Crystal & Symmetry & System & Theory & Surface energy γ [J/m2] \\
\hline
cubic NbRu$_2$Ti intermetallic & Fm$\bar{3}$m, #225 & (110) slab, film thickness 4.4 Å & SevenNet-0 (machine-learned potential) & 1.15 \\
rhombohedral MgGePAs(11$\bar{2}$0) surface & R3m, #160 & film thickness 4.0 Å & PET-OMat-S (machine-learned potential) & 0.28 \\